Relaxed structures from a DFT study of Ag on Ge's site at the 90° Shockley partial in Ge (Fd-3m)

They can include metastable forms and reference structures, such as a clean host or a free molecule. Learned potentials proposed many of the starting structures, and made any amorphous part.

The defect in the dipole's cell (AgGe575, charge +1), relaxed in r2SCAN:
576
Lattice="19.6782 -19.7375 0.0104 21.9969 19.7375 -0.0297 0 0 16.0607" pbc="T T T"
Ge 20.498 -16.856 0.031
Ge 22.782 -16.024 0.022
Ge 15.73 -13.556 0.024
Ge 22.686 -13.567 0.012
Ge 18.051 -12.735 0.02
Ge 24.967 -12.71 0.003
Ge 11.012 -10.285 0.022
Ge 18.017 -10.265 0.011
Ge 20.339 -9.451 0.004
Ge 20.368 -6.986 -0.001
Ge 15.733 -6.151 0
Ge 8.611 -6.142 0.014
Ge 8.525 -3.665 0.004
Ge 15.837 -3.68 -0.003
Ge 36.255 -3.726 0.036
Ge 31.777 -2.95 0.012
Ge 3.819 -2.879 0.031
Ge 18.538 -0.419 0
Ge 7.673 2.917 -0.003
Ge 21.17 2.874 -0.01
Ge 35.508 2.859 0.025
Ge 14.366 3.023 0.008
Ge 30.698 3.537 0.047
Ge 23.52 3.699 -0.012
Ge 37.826 3.711 0.01
Ge 16.668 3.77 -0.006
Ge 30.679 6.058 0.025
Ge 16.727 6.21 -0.003
Ge 23.621 6.162 -0.009
Ge 33.011 6.947 0.003
Ge 19.032 7.013 -0.008
Ge 25.964 6.968 -0.005
Ge 25.988 9.439 -0.003
Ge 19.046 9.463 0.001
Ge 14.45 10.262 0.01
Ge 21.351 10.286 -0.006
Ge 28.321 10.255 0.012
Ge 14.41 12.707 0.039
Ge 21.307 12.745 0
Ge 28.29 12.736 0.001
Ge 16.687 13.556 0.015
Ge 23.614 13.564 -0.003
Ge 23.51 16.025 0.003
Ge 18.85 16.853 0.021
Ge 3.484 -0.415 0.096
Ge 38.178 -0.427 0.065
Ge 1.117 0.415 0.056
Ge 7.948 0.448 0.078
Ge 35.799 0.384 0.08
Ge 13.931 0.645 0.267
Ag 31.138 -0.48 0.411
Ge 11.608 0.65 1.301
Ge 11.046 3.002 1.839
Ge 12.197 -6.078 1.947
Ge 12.232 -3.572 1.877
Ge 29.003 -0.635 1.872
Ge 24.385 0.399 1.908
Ge 8.717 7.06 1.933
Ge 17.039 -16.841 2.045
Ge 19.337 -16.013 2.038
Ge 19.229 -13.555 2.026
Ge 26.121 -13.53 1.997
Ge 14.542 -12.745 2.035
Ge 21.532 -12.738 2.018
Ge 14.519 -10.259 2.018
Ge 21.491 -10.282 2.009
Ge 28.371 -10.253 1.972
Ge 23.793 -9.458 2.005
Ge 30.688 -9.502 1.992
Ge 9.842 -9.433 2.032
Ge 16.854 -9.44 2.022
Ge 30.663 -7.079 1.99
Ge 16.882 -6.964 2.02
Ge 23.813 -7.012 1.998
Ge 9.843 -6.922 2.017
Ge 19.226 -6.159 2.011
Ge 26.12 -6.215 1.983
Ge 32.926 -6.214 2.045
Ge 26.196 -3.774 1.975
Ge 5.026 -3.689 2.043
Ge 19.333 -3.691 2.011
Ge 28.506 -3.028 1.982
Ge 21.685 -2.871 1.992
Ge 7.349 -2.827 2.048
Ge 14.678 -2.811 1.982
Ge 21.998 -0.419 1.974
Ge 17.5 0.428 2.027
Ge 39.348 0.431 2.023
Ge 4.262 2.886 2.023
Ge 17.729 2.887 2.004
Ge 24.688 2.855 1.976
Ge 27.088 3.632 1.966
Ge 20.053 3.709 1.998
Ge 34.284 3.653 2.036
Ge 6.509 3.765 1.982
Ge 13.277 3.897 1.989
Ge 27.146 6.117 1.986
Ge 34.208 6.139 2.016
Ge 20.153 6.168 1.998
Ge 13.301 6.305 2.001
Ge 29.508 6.908 2.033
Ge 15.609 7.042 2.003
Ge 22.474 6.995 1.996
Ge 29.516 9.419 2.015
Ge 15.606 9.476 2.013
Ge 22.502 9.458 2.002
Ge 17.899 10.292 2.005
Ge 24.824 10.277 2.001
Ge 17.85 12.741 2.012
Ge 24.792 12.746 2.006
Ge 20.141 13.563 2.008
Ge 27.113 13.578 2.008
Ge 20.03 16.016 2.01
Ge 22.314 16.849 2.007
Ge 21.998 19.312 2.02
Ge 32.851 -3.746 2.063
Ge 35.108 -2.901 2.056
Ge 34.594 -0.468 2.099
Ge 15.184 -0.379 2.078
Ge 4.66 0.433 2.101
Ge 31.931 2.784 2.111
Ge 7.076 -0.356 2.203
Ge 32.117 0.332 2.588
Ge 11.743 -0.353 3.606
Ge 27.85 0.347 3.826
Ge 11.126 -2.761 3.911
Ge 25.474 -0.442 3.91
Ge 9.889 3.849 3.861
Ge 9.873 6.274 3.917
Ge 20.508 -16.848 4.047
Ge 22.789 -16.012 4.041
Ge 22.687 -13.561 4.027
Ge 15.748 -13.55 4.04
Ge 18.064 -12.73 4.036
Ge 24.976 -12.733 4.016
Ge 11.011 -10.285 4.039
Ge 18.029 -10.264 4.026
Ge 24.934 -10.29 4.009
Ge 27.228 -9.474 3.99
Ge 13.34 -9.415 4.018
Ge 20.349 -9.45 4.019
Ge 20.38 -6.987 4.013
Ge 27.228 -7.048 3.995
Ge 13.352 -6.911 3.991
Ge 29.54 -6.32 4.006
Ge 22.7 -6.163 4.005
Ge 8.679 -6.053 4.035
Ge 15.715 -6.121 4.025
Ge 29.554 -3.918 3.998
Ge 22.81 -3.703 3.995
Ge 36.287 -3.734 4.042
Ge 15.791 -3.639 4.029
Ge 8.664 -3.531 4.029
Ge 3.79 -2.887 4.04
Ge 18.187 -2.856 4.019
Ge 25.139 -2.891 3.978
Ge 3.462 -0.423 4.05
Ge 38.245 -0.421 4.015
Ge 1.131 0.425 4.035
Ge 20.893 0.419 4.011
Ge 35.886 0.42 3.993
Ge 28.239 2.796 3.987
Ge 14.301 2.912 3.973
Ge 21.182 2.875 3.999
Ge 35.537 2.88 4.037
Ge 7.621 3.015 4.016
Ge 16.613 3.717 4.006
Ge 23.535 3.696 3.982
Ge 37.848 3.723 4.026
Ge 16.704 6.174 4.007
Ge 23.633 6.164 3.994
Ge 33.013 6.946 4.029
Ge 19.013 6.991 4.003
Ge 25.98 6.972 3.989
Ge 12.162 7.068 4.005
Ge 19.035 9.445 4.006
Ge 12.15 9.489 4.01
Ge 26.007 9.454 4.001
Ge 14.451 10.277 4.013
Ge 21.34 10.274 4.009
Ge 28.344 10.29 4.011
Ge 14.419 12.717 4.029
Ge 21.299 12.732 4.013
Ge 28.336 12.79 4.009
Ge 16.699 13.552 4.02
Ge 23.603 13.554 4.011
Ge 23.491 16.013 4.012
Ge 18.876 16.854 4.016
Ge 18.515 -0.402 4.072
Ge 14.039 0.449 4.057
Ge 30.684 3.531 4.113
Ge 30.675 6.057 4.063
Ge 31.78 -3.007 4.157
Ge 8.042 0.626 4.305
Ge 31.34 -0.653 4.781
Ge 10.355 0.636 5.343
Ge 28.975 -0.629 5.733
Ge 24.388 0.41 5.942
Ge 10.926 2.977 5.869
Ge 19.231 -13.557 6.047
Ge 26.121 -13.516 6.038
Ge 14.561 -12.727 6.045
Ge 21.534 -12.736 6.038
Ge 21.495 -10.278 6.029
Ge 28.383 -10.266 5.992
Ge 14.529 -10.25 6.024
Ge 23.798 -9.454 6.016
Ge 30.684 -9.47 6.028
Ge 9.837 -9.435 6.045
Ge 16.862 -9.437 6.03
Ge 30.68 -7.05 6.032
Ge 16.891 -6.967 6.022
Ge 23.819 -7.005 6.014
Ge 9.84 -6.93 6.041
Ge 19.233 -6.159 6.017
Ge 26.126 -6.201 6.002
Ge 12.189 -6.083 6.013
Ge 26.194 -3.76 5.997
Ge 5.007 -3.711 6.037
Ge 19.346 -3.697 6.011
Ge 12.217 -3.58 5.987
Ge 28.502 -3.01 5.98
Ge 21.695 -2.869 6.001
Ge 7.309 -2.822 6.026
Ge 22.03 -0.419 5.993
Ge 39.382 0.426 6.02
Ge 4.266 2.898 6.038
Ge 17.716 2.881 6.015
Ge 24.669 2.866 5.99
Ge 13.237 3.74 5.99
Ge 20.049 3.702 6.003
Ge 27.05 3.661 5.978
Ge 6.519 3.788 6.046
Ge 27.129 6.138 6
Ge 13.271 6.187 5.996
Ge 20.15 6.165 6.009
Ge 34.238 6.159 6.035
Ge 29.482 6.947 6.036
Ge 8.731 7.04 5.952
Ge 15.574 7.002 6.009
Ge 22.476 6.983 6.004
Ge 15.588 9.45 6.019
Ge 22.501 9.447 6.012
Ge 29.504 9.443 6.023
Ge 17.891 10.261 6.012
Ge 24.823 10.262 6.01
Ge 17.856 12.707 6.013
Ge 24.785 12.731 6.014
Ge 20.141 13.558 6.02
Ge 27.103 13.559 6.015
Ge 20.04 16.015 6.024
Ge 22.326 16.851 6.023
Ge 22.052 19.321 6.026
Ge 17.036 -16.848 6.068
Ge 19.335 -16.018 6.06
Ge 32.975 -6.261 6.071
Ge 32.95 -3.838 6.116
Ge 35.168 -2.905 6.054
Ge 14.632 -2.809 6.062
Ge 6.793 -0.384 6.136
Ge 34.953 -0.428 6.052
Ge 4.488 0.43 6.084
Ge 17.331 0.435 6.081
Ge 32.017 2.788 6.147
Ge 34.329 3.684 6.061
Ge 14.903 -0.342 6.194
Ge 32.678 0.386 6.502
Ge 10.22 -0.389 7.625
Ge 27.944 0.347 7.812
Ge 10.846 -2.801 7.92
Ge 25.526 -0.433 7.924
Ge 9.89 3.834 7.909
Ge 22.696 -13.558 8.045
Ge 24.975 -12.695 8.036
Ge 18.022 -10.262 8.043
Ge 24.946 -10.253 8.027
Ge 13.344 -9.445 8.032
Ge 20.343 -9.445 8.036
Ge 27.247 -9.438 7.998
Ge 13.376 -6.956 8.004
Ge 20.373 -6.981 8.03
Ge 27.266 -6.998 8.008
Ge 15.73 -6.151 8.03
Ge 22.697 -6.16 8.02
Ge 29.573 -6.198 8.028
Ge 8.606 -6.141 8.045
Ge 29.611 -3.751 8.03
Ge 36.317 -3.792 8.031
Ge 8.52 -3.665 8.035
Ge 15.835 -3.68 8.026
Ge 22.805 -3.698 8.014
Ge 18.208 -2.87 8.018
Ge 25.137 -2.876 7.999
Ge 18.544 -0.418 8.018
Ge 38.348 -0.431 8.049
Ge 20.887 0.421 7.985
Ge 36.05 0.386 8.043
Ge 28.222 2.811 7.969
Ge 7.672 2.914 8.029
Ge 21.171 2.875 8.012
Ge 14.367 3.02 8.037
Ge 23.522 3.696 8.002
Ge 16.669 3.773 8.019
Ge 30.657 6.092 8.038
Ge 16.726 6.213 8.02
Ge 23.621 6.159 8.014
Ge 9.866 6.255 7.959
Ge 33.002 6.945 8.034
Ge 12.166 7.028 7.999
Ge 19.033 7.013 8.018
Ge 25.965 6.962 8.014
Ge 12.16 9.448 8.004
Ge 25.986 9.436 8.022
Ge 19.046 9.463 8.025
Ge 14.458 10.25 8.036
Ge 21.352 10.282 8.022
Ge 28.318 10.253 8.035
Ge 21.308 12.74 8.028
Ge 28.286 12.735 8.029
Ge 16.716 13.51 8.022
Ge 23.614 13.561 8.026
Ge 23.51 16.021 8.033
Ge 18.89 16.836 8.037
Ge 20.509 -16.852 8.069
Ge 22.789 -16.017 8.057
Ge 15.739 -13.555 8.059
Ge 18.056 -12.73 8.054
Ge 11.008 -10.287 8.055
Ge 3.818 -2.882 8.063
Ge 3.491 -0.417 8.136
Ge 1.131 0.418 8.104
Ge 7.939 0.445 8.112
Ge 35.534 2.828 8.071
Ge 30.631 3.591 8.059
Ge 37.834 3.715 8.054
Ge 14.432 12.681 8.066
Ge 31.92 -2.983 8.159
Ge 13.933 0.643 8.296
Ge 32.506 -0.655 8.736
Ge 11.61 0.647 9.33
Ge 34.78 -0.637 9.849
Ge 12.232 -3.572 9.907
Ge 28.787 -0.456 9.94
Ge 24.343 0.407 9.936
Ge 11.048 2.998 9.868
Ge 26.122 -13.533 10.027
Ge 21.535 -12.732 10.049
Ge 14.5 -10.292 10.047
Ge 21.498 -10.274 10.04
Ge 28.374 -10.259 10
Ge 30.687 -9.508 10.015
Ge 23.801 -9.442 10.034
Ge 30.678 -7.09 10.016
Ge 16.872 -6.977 10.049
Ge 23.826 -6.99 10.027
Ge 9.841 -6.922 10.048
Ge 19.216 -6.165 10.038
Ge 26.136 -6.175 10.013
Ge 12.195 -6.078 9.977
Ge 19.324 -3.696 10.037
Ge 26.226 -3.722 10.009
Ge 21.673 -2.871 10.017
Ge 28.536 -2.921 10.037
Ge 14.678 -2.81 10.012
Ge 21.974 -0.417 9.998
Ge 17.733 2.89 10.032
Ge 24.666 2.859 10.005
Ge 27.058 3.642 10
Ge 20.059 3.71 10.027
Ge 6.508 3.763 10.014
Ge 13.279 3.892 10.018
Ge 27.134 6.124 10.017
Ge 34.16 6.056 10.037
Ge 20.154 6.171 10.03
Ge 13.306 6.297 10.028
Ge 15.613 7.034 10.033
Ge 22.478 6.991 10.026
Ge 8.716 7.057 9.961
Ge 29.507 9.427 10.044
Ge 15.613 9.464 10.042
Ge 22.5 9.455 10.034
Ge 17.904 10.283 10.037
Ge 24.824 10.271 10.033
Ge 17.86 12.727 10.044
Ge 24.788 12.741 10.039
Ge 20.147 13.557 10.04
Ge 27.11 13.573 10.04
Ge 20.039 16.008 10.046
Ge 22.32 16.846 10.042
Ge 17.045 -16.852 10.081
Ge 19.339 -16.014 10.074
Ge 19.232 -13.556 10.059
Ge 14.503 -12.79 10.061
Ge 16.838 -9.458 10.051
Ge 9.836 -9.432 10.062
Ge 32.966 -6.3 10.106
Ge 5.021 -3.693 10.078
Ge 35.215 -3.029 10.062
Ge 7.344 -2.829 10.082
Ge 15.191 -0.379 10.106
Ge 4.652 0.43 10.145
Ge 17.51 0.43 10.052
Ge 39.356 0.419 10.084
Ge 31.707 2.768 10.133
Ge 4.263 2.883 10.057
Ge 34.171 3.532 10.054
Ge 29.493 6.922 10.062
Ge 22.005 19.308 10.072
Ge 32.953 -3.882 10.153
Ge 7.07 -0.359 10.24
Ge 31.069 0.363 10.373
Ge 11.749 -0.353 11.636
Ge 11.127 -2.761 11.942
Ge 27.657 0.374 11.926
Ge 9.89 3.844 11.889
Ge 9.874 6.268 11.944
Ge 24.973 -12.736 12.044
Ge 24.931 -10.292 12.036
Ge 20.337 -9.461 12.046
Ge 27.224 -9.479 12.013
Ge 13.332 -9.425 12.044
Ge 27.221 -7.052 12.017
Ge 20.368 -6.997 12.039
Ge 13.349 -6.919 12.019
Ge 29.531 -6.325 12.013
Ge 22.686 -6.169 12.031
Ge 29.556 -3.92 12.015
Ge 22.788 -3.711 12.02
Ge 18.184 -2.856 12.048
Ge 25.106 -2.89 12.006
Ge 25.347 -0.433 11.98
Ge 38.135 -0.439 12.028
Ge 35.713 0.342 11.969
Ge 20.891 0.42 12.049
Ge 28.167 2.806 12.044
Ge 35.478 2.82 12.041
Ge 14.305 2.912 12.004
Ge 21.182 2.875 12.035
Ge 7.623 3.011 12.046
Ge 16.618 3.716 12.038
Ge 23.536 3.695 12.025
Ge 37.802 3.684 12.042
Ge 16.706 6.172 12.041
Ge 23.633 6.164 12.031
Ge 32.995 6.926 12.05
Ge 19.015 6.993 12.039
Ge 25.981 6.969 12.032
Ge 12.163 7.057 12.031
Ge 19.033 9.449 12.047
Ge 12.154 9.475 12.03
Ge 26.006 9.452 12.037
Ge 21.34 10.273 12.044
Ge 28.344 10.286 12.049
Ge 28.336 12.787 12.043
Ge 23.6 13.553 12.047
Ge 20.507 -16.853 12.082
Ge 22.787 -16.015 12.072
Ge 15.721 -13.583 12.064
Ge 22.685 -13.564 12.057
Ge 18.042 -12.751 12.062
Ge 11.004 -10.299 12.064
Ge 18.015 -10.282 12.053
Ge 8.679 -6.054 12.066
Ge 15.711 -6.126 12.054
Ge 36.315 -3.774 12.099
Ge 15.789 -3.642 12.058
Ge 8.665 -3.532 12.06
Ge 31.782 -3.018 12.142
Ge 3.786 -2.89 12.078
Ge 3.447 -0.427 12.098
Ge 18.514 -0.402 12.105
Ge 1.108 0.418 12.095
Ge 14.046 0.449 12.087
Ge 30.644 6.081 12.103
Ge 14.463 10.236 12.059
Ge 14.44 12.661 12.086
Ge 21.295 12.733 12.052
Ge 16.709 13.522 12.063
Ge 23.485 16.012 12.052
Ge 18.882 16.85 12.054
Ge 30.599 3.576 12.166
Ge 8.047 0.623 12.336
Ge 31.229 -0.654 12.616
Ge 10.361 0.637 13.371
Ge 28.925 -0.678 13.704
Ge 10.928 2.979 13.899
Ge 14.518 -10.264 14.05
Ge 28.376 -10.272 14.015
Ge 23.786 -9.469 14.042
Ge 30.682 -9.49 14.042
Ge 30.665 -7.069 14.039
Ge 16.884 -6.975 14.05
Ge 23.799 -7.021 14.037
Ge 19.226 -6.166 14.047
Ge 26.102 -6.222 14.021
Ge 12.19 -6.085 14.042
Ge 26.156 -3.785 14.011
Ge 19.338 -3.702 14.042
Ge 12.22 -3.581 14.016
Ge 28.455 -3.055 13.99
Ge 21.686 -2.875 14.034
Ge 24.346 0.414 14.025
Ge 17.717 2.881 14.05
Ge 24.663 2.868 14.046
Ge 13.239 3.741 14.021
Ge 20.05 3.702 14.04
Ge 13.272 6.189 14.027
Ge 20.151 6.165 14.044
Ge 8.73 7.033 13.977
Ge 22.477 6.984 14.04
Ge 22.501 9.448 14.047
Ge 24.824 10.263 14.046
Ge 24.786 12.732 14.048
Ge 27.105 13.558 14.049
Ge 17.006 -16.862 14.087
Ge 19.314 -16.033 14.083
Ge 19.215 -13.571 14.073
Ge 26.118 -13.519 14.065
Ge 14.541 -12.75 14.068
Ge 21.522 -12.749 14.065
Ge 21.482 -10.291 14.056
Ge 9.838 -9.44 14.073
Ge 16.853 -9.448 14.058
Ge 9.842 -6.934 14.069
Ge 32.959 -6.281 14.091
Ge 32.898 -3.847 14.129
Ge 5.009 -3.712 14.07
Ge 35.128 -2.926 14.076
Ge 7.312 -2.823 14.057
Ge 14.634 -2.81 14.093
Ge 34.783 -0.469 14.09
Ge 22.004 -0.423 14.052
Ge 4.495 0.429 14.114
Ge 17.333 0.435 14.117
Ge 39.249 0.402 14.068
Ge 31.966 2.732 14.125
Ge 4.267 2.896 14.067
Ge 34.285 3.645 14.067
Ge 27.047 3.661 14.057
Ge 6.52 3.785 14.074
Ge 27.128 6.137 14.053
Ge 34.214 6.132 14.056
Ge 29.482 6.944 14.093
Ge 15.578 6.993 14.05
Ge 15.592 9.438 14.067
Ge 29.504 9.439 14.066
Ge 17.889 10.268 14.059
Ge 17.845 12.719 14.074
Ge 20.132 13.565 14.061
Ge 20.025 16.026 14.073
Ge 22.314 16.853 14.065
Ge 21.97 19.316 14.071
Ge 6.799 -0.385 14.168
Ge 14.905 -0.342 14.227
Ge 32.472 0.272 14.455
Ge 10.226 -0.388 15.653
Ge 10.851 -2.801 15.95
Ge 28.024 0.289 15.858
Ge 9.892 3.838 15.939
Ge 27.231 -9.471 16.024
Ge 13.378 -6.954 16.033
Ge 27.226 -7.039 16.028
Ge 29.536 -6.287 16.04
Ge 29.55 -3.864 16.017
Ge 22.798 -3.707 16.044
Ge 25.132 -2.897 16.027
Ge 25.557 -0.457 15.965
Ge 20.878 0.421 16.038
Ge 28.272 2.772 16.02
Ge 9.864 6.262 15.989
Ge 12.165 7.033 16.029
Ge 12.153 9.458 16.034
Ge 24.927 -10.271 16.054
Ge 13.348 -9.444 16.06
Ge 22.693 -6.171 16.05
Ge 18.211 -2.872 16.053
